Crystal; Space group; Method; IE (semilocal DFT) [eV]; Depth of the conduction band minimum below the vacuum level in semilocal DFT [eV]
B6Ba2CaO12(01-15); R-3; r²SCAN; 6.71; 0.99